Calculated properties

BiPTe3 (space group R3m, no. 160) by r²SCAN+rVV10 (remark: doubtful: it includes the strain energy of another functional's geometry) -> E_form 0.02 eV/atom
lanthanum disilicate (space group C2/m, no. 12) by MS2 (remark: doubtful: it includes the strain energy of another functional's geometry) -> E_form -3.33 eV/atom
Mg2AsN3 (space group Cmc21, no. 36), strained +1.12% in shear between [100] and [001] by HLE17 -> optical transition energy (median) 8.589 eV
W2Fe3As (space group P63/mmc, no. 194), 120-degree spin ordering by LDA -> DOS within ~0.4 eV of EF 1.429 states/eV per atom, maximum local spin moment 0.535 μB, energy relative to the FM-initialized state 19.16 meV per Fe atom
barium iron tantalate (space group Fm-3m, no. 225), magnetic moments in a 120° spiral by WC -> magnetic moment per atom 0.00 μB per atom
Ag2CuPO4 (space group P1, no. 1) by LAK -> direction-averaged hole mass mh (harmonic mean) 2.823 mₑ
TiRu2Si (space group Fm-3m), +0.5% uniaxial strain along [110] by r²SCAN -> energy difference ΔE with respect to the unstrained lattice 0.313 meV atom⁻¹, uniaxial tensile stress (negative in compression) 1.786 GPa
Cs2InBiI6 (space group Fm-3m, no. 225) by HSE06 -> calculated smallest valence-to-conduction band gap at the same k-point 0.933 eV